MACE-MPA-0 (machine-learned potential) predicts that HfNbN2 in P-6m2, hexagonal has a bulk modulus of 301 GPa. MEAM (force field) predicts that Fe3CoNi in R3m, rhombohedral has a bulk modulus of 188 GPa. Stillinger-Weber (force field) gives Cd2ZnSeTe2 in P3m1 a bulk modulus of 49 GPa. SevenNet-0+D3(BJ) (machine-learned potential) gives LaScSb2O6 in R3m a bulk modulus of 60 GPa. LDA gives ordered AlP0.5As0.5 in P3m1, trigonal a bulk modulus of 82 GPa. Stillinger-Weber (force field) predicts that ordered Hg0.5Zn0.5S in P3m1, trigonal has a bulk modulus of 87 GPa. MACE-MPA-0 (machine-learned potential) predicts that HfZrNb2O8 in Pm has a bulk modulus of 205 GPa. MACE-MPA-0 (machine-learned potential) predicts that In2GaAlSb4 in P3m1, trigonal has a bulk modulus of 44 GPa. PBEsol gives Co in Fm-3m a bulk modulus of 241 GPa. Measurements on Co (Fm-3m) find a bulk modulus of 187 GPa (fcc). PET-OMat-S (machine-learned potential) gives GaAlNP in P3m1, trigonal a bulk modulus of 111 GPa. PBEsol gives Li2MgPb in P63/mmc, hexagonal a bulk modulus of 29 GPa. EAM (force field) gives Fe3CoNi8 in Pmmm, orthorhombic a bulk modulus of 159 GPa. PBEsol gives Ge5SiN8 in I-4 a bulk modulus of 203 GPa. LDA gives diamond-cubic Ge in Fd-3m (at 1.5 GPa) a bulk modulus of 80 GPa. Experiment gives Ge (Fd-3m) at ambient pressure a bulk modulus of 77.8 GPa (single crystal, 298 K, from single-crystal stiffnesses). PBE gives MgCdZn2Te4 in P3m1, trigonal a bulk modulus of 38 GPa. PET-MAD-S 1.6+D3(BJ) (machine-learned potential) gives SnSSe in P2/m, monoclinic a bulk modulus of 37 GPa.